Compound, Symmetry, Case, Functional, Remark, Result
"aqueous cleavage of the Sn-O bond of Sn(OH)3-OGa(OH)2(H2O) (a cluster model of an oxide of In, Ga, Zn or Sn, such as IGZO or ITO) by water", -, "3 further explicit waters, in pure water, hydrolysis", ωB97M-V/SMD//B3LYP-D4, "this method missed its lab check; the change with temperature is unreliable; the metal has fewer neighbors than in many solids, so may react far more easily than its film; the metal may hold too few waters; ωB97M-V's barriers on metals are below measured ones; forms with a further bridge, which can be much lower, were left out", "Gibbs energy barrier at 80 °C (largest rise from the reactants or any minimum reached first) 54.9 kJ/mol; log10 of the Eyring rate per bond in s⁻¹ (80 °C, in pure water) 4.7; Gibbs energy barrier at 160 °C (largest rise from the reactants or any minimum reached first) 56.1 kJ/mol; log10 of the Eyring rate per bond in s⁻¹ (160 °C, in pure water) 6.2"
Ge vacancy with added 3 H near the interface of pseudomorphic Si0.5Ge0.5 on Si(001), -, 3.5 Å into the Si0.5Ge0.5 from interface 1, hybrid DFT (HSE06), one site in one model, "net spin moment (charge state 0) 1 μB; largest Hirshfeld spin of one atom, on Ge (charge state 0) 0.43 μB"
"hydroxylated β-Ga2O3(010), with 5.8 terminal OH and 5.8 bridging OH per nm²", -, "F atom (in F5W; bonded to W; accepting an H bond from O; one of 4 alike) of the adsorbed product of the step O-H* + WF6 → O-WF5* + HF, coverage 0.73 per nm²", HSE06 ΔSCF on r²SCAN+rVV10 geometries, not checked against measurements; the product may have lower forms, core-level F 1s binding-energy shift (relative to F bonded to W in gaseous WF6) -2.37 eV
wurtzite AlN, #186, "complex formed by zinc at the aluminum position and yttrium at the aluminum position, in its lowest form at each charge", hybrid DFT (HSE06), not checked against measurements, "relaxation volume (charge +1, Fermi level at the valence band top) 16.2 Å³; relaxation volume (charge +1, Fermi level at the conduction band bottom) 23.1 Å³; slope of the formation energy with tensile biaxial strain in the (001) plane (charge +1, Fermi level at the valence band top) -291 meV/%; slope of the formation energy with tensile strain under uniaxial stress along [100] (charge +1, Fermi level at the valence band top, minimum over orientations) -131 meV/%; slope of the formation energy with tensile strain under uniaxial stress along [100] (charge +1, Fermi level at the valence band top, maximum over orientations) -69 meV/%"
h-BN, -, "complex formed by carbon at the nitrogen position and beryllium at the boron position, at the measured lattice, charge 0, spin 1, about C2v symmetry, nucleus: C with 2 B at 1.50 Å and 1 Be at 1.76 Å, part of the defect and with the most spin", DD-PBE0 on HSE06 geometries, the ground state is unsure, isotropic ¹³C hyperfine coupling a 33.5 MHz; axial ¹³C hyperfine coupling b (A∥ = a + 2b) -33.5 MHz; net spin on the atom (in its Voronoi cell) 1.265 electrons
aqueous oxidation of the Si-H bond of Si(CH3)3-H (a cluster model of hydrogen-rich SiC or SiCO) by H2O2, -, "3 further explicit waters, etchant at 1 mol/L, one-step oxidation", LC-ωPBE-D3(BJ)/SMD//B3LYP-D4, this method missed its lab check, "Gibbs energy of the reactant complex relative to the separated reactants (25 °C) 27.3 kJ/mol; Gibbs energy of the transition state relative to the separated reactants (Si-O forms, H-O forms, Si-H breaks, O-O breaks and 4 H transfers, 25 °C) 186.7 kJ/mol; Gibbs energy of the product complex relative to the separated reactants (25 °C) -420.3 kJ/mol"
gaseous Ni(Me-amd)2, -, "name: bis(N,N'-dimethylacetamidinato)nickel", binary-encounter-Bethe (BEB) theory on G0W0 levels//ωB97X-D3(BJ), not checked against measurements, "electron-impact ionization rate coefficient (Maxwellian electrons, kT = 2 eV) 1.7e-15 m³/s; electron-impact ionization rate coefficient (Maxwellian electrons, kT = 3 eV) 1e-14 m³/s; electron-impact ionization rate coefficient (Maxwellian electrons, kT = 5 eV) 5.5e-14 m³/s; electron-impact ionization rate coefficient (Maxwellian electrons, kT = 10 eV) 2.6e-13 m³/s"
a parallel bilayer of H-WTe2 on PtS2 in AbC AbA stacking, -, "sites lettered from the bottom, anions in capitals, strained to a common lattice", rev-vdW-DF2, not checked against measurements, valence band maximum relative to the vacuum above -4.915 eV; conduction band minimum relative to the vacuum above -4.361 eV
a-In-Ga-O (cation ratio In:Ga = 1:5), -, "Ga atom (bonded to 4 O at 1.82 to 1.95 Å), defect-free, quenched sample 8", r²SCAN with semicore states, "such values missed their lab check; a learned potential made the glass; the sign means little, as η is near 1", quadrupole coupling C_Q of ⁷¹Ga 24.0 MHz
Si2H6 adsorbed on Si-terminated tetragonal MoSi2(112) precovered with 3.6 (Cp) per nm², -, 1.65 nm² cell, rev-vdW-DF2, this method missed its lab check on clean surfaces; the search may have missed a lower arrangement of the layer, adsorption energy (negative if bound) -0.33 eV
Si2 Ta1, #180, Nb_i diffusion, RPBE on r²SCAN geometries, not checked against measurements, migration barrier (along [001]) 0.91 eV; migration barrier (in all three dimensions) 1.04 eV; solution energy at the highest saddle (against bulk Nb) 6.05 eV
"In-Ga-Zn oxide (amorphous, 1:1:2 metal atomic ratio)", -, "Ga atom (bonded to 4 O; 3.07 Å from the defect) at an O vacancy with one H 2.1 Å away (charge -1; as H on metal; the missing O was bonded to 2 Ga and 1 Zn; the metals nearest to the vacant site are Ga at 1.4 Å, Ga at 1.4 Å, Zn at 2.1 Å, In at 3.1 Å and Zn at 3.1 Å)", HSE06 on r²SCAN geometries, "such values missed their lab check; a learned potential made the glass; metals trap two of the electrons, and in HSE06 such forms are almost never as stable as charge +1; the sign means little, as η is near 1", quadrupole coupling C_Q of ⁷¹Ga 13.3 MHz
monoclinic (P21/c) HfO2 with Eu on 18.8% of the cation sites and compensating vacancies on 4.69% of the O sites, -, "stress-free, one quasi-random Hf26Eu6O61 cell", HSE06 on r²SCAN+rVV10 geometries, not checked against measurements; 4f levels left out, computed band gap (counting any defect levels) 5.4 eV
combined attack of HF and H3O⁺ on a Ti(OH)3-OTi(OH)3 cluster representing TiO2 with Ti–O bond rupture in aqueous medium, -, "3 further explicit waters, etchant at 1 mol/L, its parts already together, a path on which the metal first binds the new group", ωB97M-V/C-PCM//B3LYP-D4, "this method missed its lab check; includes the metal's uptake of water; the metal may hold too few waters; forms with a further bridge, which can be much lower, were left out", "Gibbs energy of the reactant complex relative to the separated reactants (25 °C) -57.4 kJ/mol; Gibbs energy of the first transition state relative to the separated reactants (Ti-F forms and H transfer, 25 °C) -45.4 kJ/mol; Gibbs energy of the intermediate relative to the separated reactants (with the bond whole and a new group other than water on the metal, 25 °C) -107.6 kJ/mol; Gibbs energy of the product complex relative to the separated reactants (25 °C) -66.1 kJ/mol"
α-cristobalite SiO2(101) slab bearing 4.9 single silanols (≡Si-OH) per square nanometer of surface, -, "band of the O-H stretch of OH bonded to Hf and Si (one mode per cell) at the reacting site before the step O-Hf(OMe)3* → O-HfH(OMe)2* + H2C=O (earlier: Hf(OMe)4 monomer binds at O-H and loses OMe as MeOH), 1.6 nm² cell", r²SCAN+rVV10, not checked against measurements, "infrared intensity (per cell, field normal to the surface) 15 km/mol"
Hf1 O4 Zr1, #7, "complex formed by tantalum at the hafnium position and silicon at the hafnium position, polar orthorhombic phase, Hf and Zr in alternate (001) planes, charge 0, spin 1/2, about C1 symmetry, nucleus: Zr with 7 O at 2.06 to 2.26 Å, 3.35 Å from the atom with the most spin", hybrid DFT (HSE06), this charge is never the stable one, net spin on the atom (in its Voronoi cell) 0.016 electrons; net s spin on the atom (in its PAW sphere) 0.003 electrons; net d spin on the atom (in its PAW sphere) 0.013 electrons
the reaction HCHO* → HCO* + H* on Al/Cu-terminated η2-CuAl(001) (axes b < c < a), -, -, RPBE//rev-vdW-DF2, not checked against measurements, reaction energy (each species adsorbed separately) 0.69 eV
"bare cubic TaN(100), distorted", -, "C atom (bonded to 3 H and In) of intact adsorbed InMe3, coverage 0.65 per nm²", r²SCAN ΔSCF on r²SCAN+rVV10 geometries, "its lab check passed, but had no case like this; the thin slab distorts; the surface is metastable, as it has a lower form; the slab is probably too thin, so it may be 0.4 eV off; at best metastable, as a reacted form is lower", "core-level C 1s binding energy (from the Fermi level, calibrated to one measured line) 284.47 eV"
amorphous In-Zn oxide (In:Zn = 2:1), -, "O atom (bonded to 2 In and 2 Zn at 1.91 to 2.26 Å), defect-free, quenched sample 5", r²SCAN with semicore states, such values missed their lab check; a learned potential made the glass, quadrupole coupling C_Q of ¹⁷O -2.00 MHz
"In-Ga-Zn oxide (amorphous, 1:1:4 metal atomic ratio)", -, "H atom (of a hydroxyl; nearest O at 0.997 and 1.70 Å; its O has Zn at 2.03 Å (which has 5 O), Zn at 2.06 Å (4 O), In at 2.33 Å (6 O)) at interstitial H (charge +1; as a hydroxyl; nearest metals Zn at 2.4 Å, In at 2.5 Å, Zn at 2.5 Å, In at 2.6 Å and Zn at 2.7 Å)", DFT (r2SCAN), "such values missed their lab check, which had only other elements; a learned potential made the glass; includes a lasting rearrangement of the glass", quadrupole coupling C_Q of ²H 0.199 MHz; field-gradient asymmetry η 0.09
free-standing (-111) slab of monoclinic (P21/c) ZrO2 with 6 cation layers, -, "with 2 H2O taken up on each face, doped with 1 Al for Zr and 1 interstitial H per 44 Å² cell, dopants in the second cation layer", r²SCAN+rVV10, not checked against measurements; sensitive to the arrangement of H, change on doping in the vacuum-level step (face near the dopants minus far face) -0.11 eV
bare Rh(111) slab, -, "Cl atom (bonded to W, and to 2 Rh of the surface; Cl-W 2.59 Å, Cl-surface Rh 2.49 to 2.52 Å) of intact adsorbed WOCl4, coverage 1.01 per nm²", PBEsol ΔSCF on r²SCAN+rVV10 geometries, "not checked against measurements; partly dissociated, with a bond stretched by over 18%; at best metastable, as a reacted form is lower", "core-level Cl 2p3/2 binding-energy shift (relative to Cl bonded to W in gaseous WOCl4, after adding the adsorbate-free surface's work function) -1.88 eV"
the reaction CH2CCHCCH* → CH2CCHCC* + H* on Sc/Si-terminated ScSi(010) (axes c < a < b), -, -, optB88-vdW//rev-vdW-DF2, not checked against measurements, reaction energy (each species adsorbed separately) 0.40 eV
Nb–N bond cleavage in NbO(OH)2-NHNbO(OH)2 (a cluster model of an oxidized niobium nitride surface) by HF in aqueous solution, -, "3 further explicit waters, etchant at 1 mol/L, a path on which the metal first binds the new group", LC-ωPBE-D3(BJ)/SMD//B3LYP-D4, "this method missed its lab check; the change with temperature is unreliable; the metal has fewer neighbors than in many solids, so may react far more easily than its film; the metal may hold too few waters; ωB97M-V's barriers on metals are below measured ones; forms with a further bridge, which can be much lower, were left out", "log10 of the Eyring rate per bond in s⁻¹ (80 °C, 1 mol/L of etchant) 8.3"
the gas-phase ligand exchange TiH(CH3)Cp2 + SiH4 → TiH2Cp2 + SiH3CH3, -, -, ωB97X-D3(BJ), -, "activation entropy at 298 K and 1 bar (from separated reactants, singlet path) -180.3 J/(mol K); zero-point contribution to the activation enthalpy (from separated reactants, singlet path) 16.6 kJ/mol"
clean GaN(10-10) surface, -, "ordered monolayer of the phosphonic acid C6H2F5O3P (R-PO(OH)2 → RPO3H* + H*, R = pentafluorophenyl, H* on a surface anion)", optB88-vdW on rev-vdW-DF2 geometries, "not checked against measurements; a small difference, which magnifies errors; at one density or more, protons moved, so the layer isn't quite the equation's product", "reaction energy per added molecule (on going from 2.43 to 3.04 per nm², negative if favourable) -6.5 eV; reaction energy per added molecule (on going from 3.04 to 4.06 per nm², negative if favourable) -2.1 eV"
clean InP(110), -, "etch step SF6(g) → 2 F (each on 1 In) + SF4 (near the surface, with no covalent bond to it) (SF6 breaking its S-F bond), 1.47 nm² cell", transition-state theory on rev-vdW-DF2//r²SCAN+rVV10, not checked against measurements; a spin crossing wasn't calculated, "log10 of the rate of crossing the barrier in s⁻¹ (from the gas at 1 Torr, per free site, 25 °C) -2.0; log10 of the rate of crossing the barrier in s⁻¹ (from the gas at 1 Torr, per free site, 250 °C) 0.7; log10 of the rate of crossing the barrier in s⁻¹ (from the gas at 1 Torr, per free site, 600 °C) 2.3; log10 of the rate constant of crossing the barrier in s⁻¹ (from the adsorbed state, 25 °C) 5.3; log10 of the rate constant of crossing the barrier in s⁻¹ (from the adsorbed state, 250 °C) 9.0"
Si3Ge (P-4m2) with a substitutional Sb concentration of 1.9×10²⁰/cm³ (0.521% of Si lattice sites), -, "ordered alloy, periodic array of neutral dopants, site beside 2 Si and 2 Ge, at the undoped r2SCAN lattice, site symmetry mm2, no spin-orbit coupling", DFT (r2SCAN), "not checked against measurements; another form is close in energy, and other methods may prefer it", number of free electrons per dopant 1
an O vacancy with added F near the interface of Al2O3 on Ge(001), -, "0.4 Å into the amorphous Al2O3 from interface 1, the upper (001) face of Ge against Al2O3", hybrid DFT (HSE06), one site in one model; includes a wider rearrangement of the stack; not checked against measurements, binding energy (positive if bound) relative to a free F atom (charge 0 before and after) 4.16 eV; binding energy (positive if bound) relative to a free F atom (Fermi level at the VBM of Ge) 4.62 eV; binding energy (positive if bound) relative to a free F atom (Fermi level at mid-gap of Ge) 4.29 eV
one Hf atom on free-standing monolayer GaS with one S vacancy in the upper face, -, -, rev-vdW-DF2 on r²SCAN+rVV10 geometries, the same calculation in r2SCAN+rVV10 missed its lab check; a lower state that displaces an atom of the sheet isn't counted, "binding energy (at its deepest site, against the free atom, positive if bound) 5.10 eV; energy relative to an adatom on the pristine sheet (at its deepest site) -3.91 eV"
a-In-Ga-O (cation ratio In:Ga = 3:1), -, "Ga atom (bonded to 6 O at 1.97 to 2.08 Å), defect-free, quenched sample 7", LAK on r²SCAN geometries, such values missed their lab check; a learned potential made the glass, quadrupole coupling C_Q of ⁷¹Ga -14.5 MHz
"uncovered (100) face of Si0.5Ge0.5, reconstructed into asymmetric dimers with primitive (2×2) periodicity", -, "surface Ge atom (bonded to 2 Si and Ge, and to Al of the adsorbate; 0.3 Å below the adsorbate-free surface's top heavy atom) beside intact adsorbed AlMe2Cl, coverage 0.82 per nm²", r²SCAN on r²SCAN+rVV10 geometries, "one random arrangement of the alloy; at best metastable, as a reacted form is lower", "Bader charge of Ge (ground state) -0.53 e; Bader charge of Ge (with the core hole, counting its charge) -0.93 e"